Simulation summary

AlV₃Nb₂ (P6₃/mmc, No. 194), (101̄0) face, 12.7 Å thick / HISS (remark: doubtful: it includes the strain energy of another functional's geometry) / surface formation energy 2.5 J/m2
ZnIr₃ (I4/mmm, No. 139), (100) face, 3.8 Å thick / HSE (remark: doubtful: it includes the strain energy of another functional's geometry) / surface formation energy 2.4 J/m2
η-Sn₄Au (Ccce, No. 68), (010) face, 17.6 Å thick / r²SCAN / surface formation energy 0.5 J/m2
ZrCuSn (Pnma), (010) surface, 8.6 Å film / LDA (remark: doubtful: it includes the strain energy of another functional's geometry) / surface formation energy 1.9 J/m2
V₃C (Cmcm, No. 63), (110) face, 8.4 Å thick / r²SCAN / surface formation energy 3.5 J/m2
Pb8Te (I4/mmm), (001) surface, 7.5 Å film / HSEsol (remark: doubtful: it includes the strain energy of another functional's geometry) / surface formation energy 0.4 J/m2
SnZnCs₂Te₄ (I4̄2m, No. 121), (100) face, 4.5 Å thick / PET-MAD-S 1.6 (machine-learned potential) / surface formation energy 0.2 J/m2
Sn₆Ru₄Ce (I4̄2m, No. 121), (001) face, 9.7 Å thick / SevenNet-l3i5 (machine-learned potential) / surface formation energy 1.0 J/m2
YSr₂SbO₆ (R3̄, No. 148), (112̄0) face, 8.8 Å thick / r²SCAN / surface formation energy 1.3 J/m2
CuBa (R3̄m, No. 166), (112̄0) face, 4.4 Å thick / SG4 (remark: doubtful: it includes the strain energy of another functional's geometry) / surface formation energy 0.6 J/m2
La₂SbO₂ (I4/mmm, No. 139), (101) face, 11.5 Å thick / GGA-PBEsol / surface formation energy 0.7 J/m2
SrPdSi3 (I4mm), (100) surface, 6.4 Å film / PET-OMAD-S (machine-learned potential) / surface formation energy 0.9 J/m2
HfNiAs₂ (Pnma, No. 62), (001) face, 6.5 Å thick / r²SCAN / surface formation energy 1.2 J/m2
In₄CuPt₂ (R3̄m, No. 166), (101̄1) face, 3.7 Å thick / r²SCAN / surface formation energy 0.8 J/m2
AlB₂As₃ (I4̄m2, No. 119), (100) face, 8.9 Å thick / LDA (remark: doubtful: it includes the strain energy of another functional's geometry) / surface formation energy 1.1 J/m2
ordered Na₀.₅Li₀.₅O (P6₃/mmc, No. 194), (112̄0) face, 6.6 Å thick / GGA-PBEsol / surface formation energy 0.7 J/m2